DFT results

formula & space group & method & remark & total magnetic moment per atom [μB per atom] \\
\hline
K$_4$Na$_4$Tl$_3$InAl$_4$F$_{24}$ & P$\bar{4}$2m & r2SCAN+rVV10 & - & 0.00 \\
BiTeOF$_7$ & Cc & HSE06 hybrid DFT & - & 0.00 \\
LaAl2N3 & Cmc21 & DFT (PBEsol) & - & 0.00 \\
Cu$_2$NiAl & P4mm & r2SCAN meta-GGA & - & 0.00 \\
Pt$_2$NiAl & P4/mmm & r2SCAN meta-GGA & - & 0.21 \\
AgBeGaTe3 & P212121 & r2SCAN+rVV10 & - & 0.00 \\
CuGaSiTe$_2$Se$_2$ & C2 & r2SCAN+rVV10 & - & 0.00 \\
WReO$_6$ & P6/mmm & r2SCAN meta-GGA & the magnetic order is undecided & 0.04 \\